Sn2S3Se (space group Cm) by LDA -> average volume per atom 22.4 Å³/atom
hexagonal MoRuN2 (space group P63/mmc, No. 194) by PBEsol -> average volume per atom 9.7 Å³/atom
Pb2TiHfO6 (space group Pmm2) by MACE-MPA-0 (machine-learned potential) -> average volume per atom 14.0 Å³/atom
tetragonal CrMoO6 (space group P4mm, No. 99) by PBEsol -> average volume per atom 13.4 Å³/atom